Calculated properties

Compound & Case & Functional & Remark & BE(Ru 3d5/2) relative to the Fermi edge with single-line experimental calibration [eV] & Ru 3d5/2 CLS relative to the substrate component [eV] \\
\hline
bare Ru(0001) & surface Ru atom (bonded to 9 Ru, and to C of the adsorbate; level with the adsorbate-free surface's top heavy atom; one of 4 alike) beside reacted Cr(CO)6 (split into C4CrO4 (on Ru) and 2 × CO (on Ru)), coverage 0.99 per nm² & RPBE ΔSCF on r²SCAN+rVV10 geometries & its lab check passed, but had no case like this; other products may be lower & 279.62 & -0.38 \\